DFT results

## As2Te2Se (R-3m)
r2SCAN+rVV10, harmonic results
remark: relaxed again to a volume 8% larger than its try's
lowest Γ-point optical phonon frequency (r2SCAN, negative if imaginary): 51 cm-1
highest zone-centre mode frequency from r²SCAN, neglecting LO–TO splitting: 224 cm-1
lowest r2SCAN vibrational frequency among modes that double the unit cell (negative for an imaginary mode): 14 cm-1
phonon ω_min (r2SCAN, negative if imaginary, else 0): 0 cm-1
highest phonon frequency calculated with r2SCAN: 224 cm-1
mean vibrational frequency from the r²SCAN functional: 110 cm-1

## Sc4C3 (I-43d), (100) surface
r2SCAN+rVV10 results
γ_surf: 2.10 J m⁻²

## 1T-tantalum diselenide (P-3m1)
vdW-DF-cx results
calculated band gap: 0.00 eV
experiment: TaSe2 (2H, P63/mmc): band gap = 0 eV (a metal, no gap)

## Y3InO6 (Ia-3)
r²SCAN results
magnetization M: 0.00 μ_B/atom